Within r2SCAN meta-GGA, MgCoRhGe (No. 216) is found to have a largest spin moment within a sphere of 1.26 μB.
La2NiGa (P21/m) was studied in r2SCAN meta-GGA, where its plasma frequency equals 2.30 eV, its rms Fermi velocity equals 2.54 ×10⁵ m/s, its resistivity times mean free path equals 25.9 ×10⁻¹⁶ Ω m², its lowest plasma frequency equals 1.64 eV, its highest plasma frequency equals 2.71 eV and its resistivity times mean free path along best axis equals 20.8 ×10⁻¹⁶ Ω m².